Calculated properties

1. Cu3MnS4 (I-42m), (101) surface, ending in half a plane of Cu over S, Cu, S and Mn: r2SCAN meta-GGA surface energy γ 0.58 J/m²
2. (001)-oriented anti-K2NiF4-type Ca4P2O surface, top layer Ca, then P: r2SCAN meta-GGA surface energy γ 0.71 J/m²